First-principles data

Formula & Symmetry & Theory & G-modulus [GPa] & Modulus of elasticity [GPa] \\
\hline
monoclinic NaSr$_{5}$GeSe$_{5}$ & No. 8 & DFT-r2SCAN & 18 & 47 \\
rhombohedral Ca$_{2}$PdC$_{6}$ & No. 166 & DFT-r2SCAN & 71 & 175 \\